First-principles data

Formula  Case  Functional  Remark  Mean phonon-defect scattering rate from the mass change alone (1 THz) [ns⁻¹]
β-Ga$_2$O$_3$  Ga-site Pt, q = +1 defects on Ga(oct) sites at 1E20/cm³, excl. free-carrier scattering  r²SCAN + T-matrix and Boltzmann transport  this method missed its lab check on dopants that give free carriers; the longest shear waves are probably too slow  0.31